DFT results

Calculations on electron transport in Cu₂MgSiSe₂S₂ [Fmm2] with r2SCAN with spin–orbit coupling yield a (PF/τ)_max (300 K) of 8.8 ×10¹⁰ W/(m K² s), a (PF/τ)_max (600 K) of 30 ×10¹⁰ W/(m K² s) and a (PF/τ)_max (900 K) of 54 ×10¹⁰ W/(m K² s).

With r2SCAN+U and HSE06, we obtain for trirutile LiFe₂F₆ [P4₂nm] a maximum longitudinal piezoelectric stress coefficient of 0.28 C m⁻², a highest longitudinal piezoelectric charge constant d of 2.3 pC/N, a maximum shear piezoelectric response d_shear of 3.1 pC/N, a magnitude of the hydrostatic piezoelectric coefficient dh of 2.0 pC/N, a maximum g33 over all directions of 34.9 mV m/N and a maximum piezoelectric coupling k² for the thickness mode of 0.9 %.

Calculations on Hg₃AsS₄Cl [P6₃mc] with r2SCAN+rVV10 yield a root mean square atomic displacement (Cl, ∥ c, 298 K) of 0.134 Å and a 298 K rms displacement ⟨u_⊥c²⟩^(1/2) of chlorine atoms of 0.158 Å.

With DFT (r2SCAN), we obtain for Tl₂MoO₄ [C2] (remark: signs depend on the cell's orientation) an e14 of -0.10 C m⁻², an e16 of -0.16 C m⁻², an e21 of -0.31 C m⁻², an e22 of -0.36 C m⁻², an e23 of -0.09 C m⁻² and an e25 of -0.21 C m⁻².

Calculations on Y₂CoIr₃ [R-3m] with DFT (r2SCAN) yield a total magnetic moment per atom of 0.00 Bohr magnetons per atom.

With r2SCAN with spin–orbit coupling, we obtain for electron transport in CoAuS₂ [P6₃/mmc] (remark: The undoped crystal's own electrons and holes change the coefficient by 10 μV/K or more up to 10¹⁹ per cm³ at 600 K and up to 10²⁰ at 900 K, and the second set's often at heavier doping and lower temperature too. Those values hang on the gap, and on giving electrons and holes the same relaxation time. r2SCAN usually makes a gap too narrow. HSE06 gives these bands a gap of 1.17 eV) a Seebeck coefficient at 600 K and a carrier concentration of 1e+18 cm⁻³ of -313 uV/K, a Seebeck coefficient at 600 K and a carrier concentration of 1e+19 cm⁻³ of -473 uV/K, a Seebeck coefficient at 600 K and a carrier concentration of 1e+20 cm⁻³ of -308 uV/K and a Seebeck coefficient at 600 K and a carrier concentration of 1e+21 cm⁻³ of -142 uV/K.

Calculations on electron transport in Ba₄Zr₃TiO₁₂ [P4/mmm] with r2SCAN with spin–orbit coupling yield a Seebeck coefficient at 900 K and a carrier concentration of 1e+18 cm⁻³ of -572 uV/K, a Seebeck coefficient at 900 K and a carrier concentration of 1e+19 cm⁻³ of -374 uV/K and a Seebeck coefficient at 900 K and a carrier concentration of 1e+20 cm⁻³ of -177 uV/K.

Calculations on Hf₃ZrO₈ [P1] with DFT (r2SCAN) yield a NLO coefficient d_powder of 4.15 pm/V, a maximum second-order NLO coefficient d for co-polarized fundamental and SH waves of 7.52 pm/V and a Miller's delta of 0.076 pm/V.

Calculations on Li₂CrF₆ [P2₁/c] with r2SCAN+U yield a phonon cutoff frequency of 717 cm^-1, a highest zone-center longitudinal optical phonon frequency of 717 cm^-1, a first moment of the normalized phonon density of states of 328 cm^-1, a TD derived from the average phonon frequency of 628 K, a largest phonon band gap of 15 cm^-1 and a zero-point energy of 60.9 meV per atom.

Calculations on Mg₃Nb₂O₈ [Cmce] (at 600 K) with DFT (r2SCAN) yield a cutoff frequency for 50% of the phonon heat transport in 100 nm grains of 85 cm^-1 and a cutoff frequency for 90% of the phonon heat transport in 100 nm grains of 249 cm^-1.

Calculations on CaB₂N₂H₁₀ [C2] with r2SCAN+rVV10 (remark: without LO-TO splitting) yield a highest phonon wavenumber at q = 0 (without LO–TO splitting) of 3527 cm^-1.

Calculations on electron transport in AgScSnS₄ [Imma] with r2SCAN with spin–orbit coupling (remark: The undoped crystal's own electrons and holes change the coefficient by 10 μV/K or more up to 10¹⁸ per cm³ at 600 K and up to 10¹⁹ at 900 K, and the second set's often at heavier doping and lower temperature too. Those values hang on the gap, and on giving electrons and holes the same relaxation time. r2SCAN usually makes a gap too narrow. HSE06 gives these bands a gap of 0.92 eV) yield a Seebeck coefficient at 600 K and a carrier concentration of 1e+18 cm⁻³ of -239 uV/K, a Seebeck coefficient at 600 K and a carrier concentration of 1e+19 cm⁻³ of -210 uV/K and a Seebeck coefficient at 600 K and a carrier concentration of 1e+20 cm⁻³ of -86 uV/K.

Calculations on PrAsS [Pnma] with r2SCAN with spin–orbit coupling (remark: The undoped crystal's own electrons and holes change the coefficient by 10 μV/K or more up to 10¹⁸ per cm³ at 300 K, up to 10¹⁹ at 600 K and up to 10²⁰ at 900 K, and the second set's often at heavier doping and lower temperature too. Those values, of which some even have their sign reversed, hang on the gap, and on giving electrons and holes the same relaxation time. r2SCAN usually makes a gap too narrow. In the DFT code and without spin-orbit coupling, HSE06 gives these bands a gap of 0.05 eV) yield a σ/τ (undoped, 300 K) of 1.1 ×10¹⁸ per Ω m s, a σ/τ (undoped, 600 K) of 5.4 ×10¹⁸ per Ω m s and a σ/τ (undoped, 900 K) of 11 ×10¹⁸ per Ω m s.

Calculations on BaAl2Si2O8 [P-3] with DFT (r2SCAN) yield a percentage lattice strain Δa/a at 1% volume dilatation of 0.24 and a percent change in lattice parameter c per 1% change in volume of 0.52.

With DFT (r2SCAN), we obtain for Na₄OBr₂ [I4/mmm] a wavenumber of the highest-lying longitudinal polar phonon of 449 cm^-1.

With DFT (r2SCAN), we obtain for HfO2 [P42/nmc] a conduction-band Fröhlich electron–phonon coupling constant of 3.11, an electron polaron binding energy of 189 meV, a polaronic electron mass of 1.8 mₑ and a mean LO phonon frequency ωLO of 58 meV.

With r2SCAN+rVV10, we obtain for AgInGeTe₄ [I-4] a first-neighbor distance r(Ge–Te) of 2.61 Å, a first-neighbor distance r(Ag–Te) of 2.80 Å and a first-neighbor distance r(In–Te) of 2.82 Å.

Calculations on RbAuO₂ [Cmcm] with DFT (r2SCAN) yield an average second-order on-site IFC of Rb atoms of 39 N/m, an average second-order on-site IFC of Au atoms of 478 N/m and an average second-order on-site IFC of O atoms of 207 N/m.

With hybrid DFT (HSE06), we obtain for YZr₄O₉ [P1] an ε∞ of 6.20, a RI of 2.49, a double refraction of 0.742, a sub-gap reflectivity R of 0.182 and an electronic polarisability of 26.0 Å³ per formula unit.

With DFT (r2SCAN), we obtain for CaAs₂O₆ [P6₃/mcm] a one-dimensional r.m.s. amplitude of vibration of calcium atoms at 0 K of 0.047 Å, a one-dimensional r.m.s. amplitude of vibration of arsenic atoms at 0 K of 0.032 Å and a one-dimensional r.m.s. amplitude of vibration of oxygen atoms at 0 K of 0.052 Å.

Calculations on TiRu3O8 [Immm] (at 600 K) with DFT (r2SCAN) yield a median mean free path Λ of thermal energy carriers of 25 nm, a median heat-carrier speed of 3.9 km/s and a median τph (heat carriers) of 5.1 ps.

With r2SCAN+U+rVV10, we obtain for MoO2 [R3m] (at 300 K) a κ-weighted median phonon group velocity for transport along the most conductive direction of 4.4 km/s and a κ-weighted median phonon lifetime for transport along the most conductive direction of 23 ps.

Calculations on BaFeN2 [Cmce] with DFT (r2SCAN) yield a phonon cutoff frequency of 813 cm^-1, a highest zone-center longitudinal optical phonon frequency of 813 cm^-1, a first moment of the normalized phonon density of states of 309 cm^-1, a TD derived from the average phonon frequency of 593 K, a largest phonon band gap of 80 cm^-1 and a zero-point energy of 57.5 meV per atom.

Calculations on LiVP2O7 [P21] with r2SCAN+U yield an average second-order on-site IFC of Li atoms of 59 N/m, an average second-order on-site IFC of V atoms of 336 N/m, an average second-order on-site IFC of P atoms of 1016 N/m and an average second-order on-site IFC of O atoms of 371 N/m.

With r2SCAN+rVV10, we obtain for Sb₂Se [P-3m1] a ΔEf of -0.14 eV atom⁻¹.

With r2SCAN+U, we obtain for beta-MnO₂ a total magnetic moment per atom of 0.00 Bohr magnetons per atom.

Calculations on ZnNiAlO₄ [C2/c] (at 600 K) with r2SCAN+U yield a lattice thermal conductivity of 11 W/m·K, a κ_lat without phonon-isotope scattering of 11 W/m·K, a lattice thermal conductivity at a grain size of 100 nm of 7.3 W/m·K, a phonon thermal diffusivity of 2.9 mm²/s, a heat capacity at constant volume (Cv) of 3.92 MJ/(m³ K) and a mode-heat-capacity-weighted average anharmonic linewidth as a percentage of frequency of 2.1.

Calculations on V₂WMo₂ [R-3m] with DFT (r2SCAN) yield a bulk resistivity at room temperature of 7.3 μΩ·cm.

With DFT (r2SCAN), we obtain for Cu₄TiS₄ [I-42m] (remark: signs depend on the cell's orientation) a d14 of -4.2 pC/N and a d36 of -1.3 pC/N.

With r2SCAN with spin–orbit coupling, we obtain for electron transport in Ba₄Hf₃O₁₀ [I4/mmm] a Seebeck coefficient at 300 K and a carrier concentration of 1e+18 cm⁻³ of -510 uV/K, a Seebeck coefficient at 300 K and a carrier concentration of 1e+19 cm⁻³ of -318 uV/K, a Seebeck coefficient at 300 K and a carrier concentration of 1e+20 cm⁻³ of -170 uV/K and a Seebeck coefficient at 300 K and a carrier concentration of 1e+21 cm⁻³ of -46 uV/K.

With DFT (r2SCAN), we obtain for YNbN₂ [P6₃/mmc] a first moment of the normalized phonon density of states of 373 cm^-1, a TD derived from the average phonon frequency of 715 K, a largest phonon band gap of 165 cm^-1, a zero-point energy of 69.3 meV per atom and a constant-volume specific heat (Cv, 298 K) of 0.358 J/g·K.

Calculations on CdZnGe2As4 [I-4] (at 600 K) with DFT (r2SCAN) yield a cutoff frequency for 50% of the phonon heat transport in 100 nm grains of 51 cm^-1 and a cutoff frequency for 90% of the phonon heat transport in 100 nm grains of 126 cm^-1.